RPBE gives LiCu2Sn (P63/mmc) (compare: mixture) a RPBE band gap of 0.00 eV.